Computed values

Formula  Case  Method  Remark  Result
O vacancy near the amorphous SiO2/β-Ga2O3(-201) interface  3.0 Å into the β-Ga2O3 from interface 2, at a site bonded to 4 Ga, Fermi level at the VBM of β-Ga2O3, against O2 molecules  HISS  one site in one model; not checked against measurements  E^f (q = +1) 2.12 eV; E^f (q = 0) 5.33 eV; E^f (q = -1) 10.39 eV
bare anatase TiO2(101)  reaction Ti(acnac)2* + Hacnac(g) → Ti(acnac)3* + H* (on O) (acnac = 4-iminopent-2-en-2-olate) at a top Ti atom (originally bonded to 5 O), 1.55 nm² cell  ωB97M-V//r²SCAN+rVV10  not checked against measurements; a state may be metastable; crowded by its periodic images  reaction energy of the ligand uptake step -0.87 eV
4H-SiC  Cl incorporated on the C sublattice paired with P incorporated on the Si sublattice, 4H polytype, charge +2, Cs symmetry, local vibrational mode: the 2nd highest of 3, mostly of atoms other than the defect's P, in a phonon gap  HSE06 at r²SCAN's lattice  its lab check passed, but had no case like this  harmonic frequency ω 683 cm⁻¹
a-InGaZnO (In:Ga:Zn = 1:3:6)  O atom (bonded to 2 Ga and 1 Zn; 3.45 Å from the defect) at an O vacancy (charge 0; the missing O was bonded to 4 Zn; nearest metals Zn at 1.6 Å, Zn at 1.8 Å, Zn at 1.8 Å, Zn at 2.9 Å and Zn at 3.1 Å)  DFT (r2SCAN)  not checked against measurements; a learned potential made the glass; with the core hole its sign may differ  initial-state O 1s core-level binding energy shift relative to the O average in the defect-free film 0.31 eV; initial-state ΔBE(O 1s) vs. the same atom without the defect -0.11 eV